Calculated properties

Crystal	Space group	Functional	E_f [eV atom⁻¹]
ordered Ta0.5Nb0.5C	No. 187	RPBE	-0.21